Task: estimate the r2SCAN result for tetragonal RuPt6Zn [P4/mmm, #123].
Answer: sizes of spin moments (with spin-orbit coupling, Ru) 1.75 μB, sizes of spin moments (with spin-orbit coupling, Pt) 0.24 μB and net spin moment (with spin-orbit coupling) 3.11 μB per formula unit

Q: What does r2SCAN give for rhombohedral Ce5Th3N8 [R-3m, #166]?
A: The sizes of spin moments (with spin-orbit coupling, Ce) is 0.73 μB and the net spin moment (with spin-orbit coupling) is 4.84 μB per formula unit.